Calculated properties

DFT-r2SCAN gives BaSb2Al2O7 (R32) (-2.4% axial strain in the [11-20] direction) a volume of 17.1 Å³ per atom.